Simulation summary

θ-Al2O3 (C2/m), (100) surface, 5.8 Å film by LDA => electron affinity (EA) 3.28 eV; vs measured: Al2O3 (amorphous): electron affinity 3 eV
Sn₃S₂Se₄ (No. 146), two-dimensional crystal, 1 layer thick by HSE06@PBE (remark: doubtful) => electron affinity (EA) 5.11 eV
Tl₂O (dithallium oxide) (No. 166), two-dimensional crystal, 2L by LDA => electron affinity (EA) 4.22 eV
Na₂MnCl₄ (No. 55), (0 1 0) surface plane, film thickness 17.6 Å by revPBE => electron affinity (EA) 2.97 eV
SrCaTe₂ (No. 123), (1 1 0) surface plane, film thickness 19.4 Å by LDA => electron affinity (EA) 3.09 eV
Sr₂NI (strontium nitride iodide) (No. 166), (112̄0) surface plane, film thickness 7.9 Å by PBEsol => electron affinity (EA) 1.89 eV
In₂SeS, two-dimensional crystal by PBEsol (remark: doubtful) => electron affinity (EA) 4.32 eV
Na₄SnS₄ (sodium orthothiostannate) (No. 114), (0 0 1) surface plane, film thickness 3.5 Å by HSE06@PBE => electron affinity (EA) 3.27 eV
wurtzite aluminum monophosphide (No. 186), (101̄0) surface plane, film thickness 16.7 Å by PBEsol => electron affinity (EA) 3.97 eV
wurtzite magnesium telluride, (101̄0) surface plane, film thickness 11.9 Å by LDA => electron affinity (EA) 3.58 eV
Sc₃Al₂N₅ (No. 71), (0 1 0) surface plane, film thickness 6.6 Å by PBE => electron affinity (EA) 3.13 eV
WMoTe₄, two-dimensional crystal by r2SCAN => electron affinity (EA) 3.76 eV
beta-trisilicon tetranitride (No. 176), (0001) surface plane, film thickness 5.8 Å by LDA => electron affinity (EA) 4.18 eV; vs measured: Si3N4 (amorphous): electron affinity 2.1 eV
germanium-III, (0 0 1) surface plane, 8.8 Å layer with hydrogen surface passivation by PBE => electron affinity (EA) 3.72 eV
KAsF₆ (potassium hexafluoroarsenate(V)) (No. 148), (112̄0) surface plane, film thickness 3.7 Å by r2SCAN => electron affinity (EA) 3.12 eV
InAlPAs (Pm), (010) surface, 18.4 Å film by PBEsol => electron affinity (EA) 4.31 eV